First-principles data

wurtzite AlN with Sc on 16.7% of the cation sites, with the dopants filling adjacent basal planes in turn, stress-free, Al40Sc8N48 cell by LDA (remark: the same calculation in r2SCAN+rVV10 missed its lab check) => k_t² 9.4 %
wurtzite Al0.67Sc0.33N with Ti on 2.08% of the cation sites and C on 2.08% of the anion sites, stress-free, one quasi-random Al31Sc16TiCN47 cell by GGA-PBEsol (remark: the same calculation in r2SCAN+rVV10 missed its lab check) => k_t² 25.7 %
Sc-substituted wurtzite GaN (45.8% cation-site substitution), fully relaxed Ga$_{26}$Sc$_{22}$N$_{48}$ supercell, one special quasi-random structure by r²SCAN (remark: not checked against measurements) => k_t² 15.5 %
wurtzite AlN with Sc on 33.3% of the cation sites, (0001) film at -3% biaxial strain, one quasi-random Al32Sc16N48 cell by r²SCAN+rVV10 (remark: this method missed its lab check) => k_t² 7.1 %
Ga-substituted wurtzite Al$_{0.75}$Sc$_{0.25}$N (8.33% cation-site substitution), (0001)-oriented film at +2% biaxial strain, single Al$_{32}$Sc$_{12}$Ga$_{4}$N$_{48}$ special quasirandom structure by r²SCAN (remark: the same calculation in r2SCAN+rVV10 missed its lab check) => k_t² 22.0 %
wurtzite-type AlN with zinc substituted on 8.33% and titanium on 8.33% of the cation sites, (0001)-oriented film at -2% biaxial strain, single Al$_{40}$Zn$_{4}$Ti$_{4}$N$_{48}$ special quasirandom structure by GGA-PBEsol (remark: the same calculation in r2SCAN+rVV10 missed its lab check) => k_t² 4.8 %
wurtzite AlN with Mg on 16.7% of the cation sites and Ta on 8.33% of the cation sites, (0001) film at -3% biaxial strain, one quasi-random Al36Mg8Ta4N48 cell by LDA (remark: the same calculation in r2SCAN+rVV10 missed its lab check) => k_t² 4.8 %
wurtzite GaN with Mg on 6.25% of the cation sites and compensating vacancies on 2.08% of the N sites, stress-free, one quasi-random Ga45Mg3N47 cell by r²SCAN (remark: not checked against measurements) => k_t² 1.8 %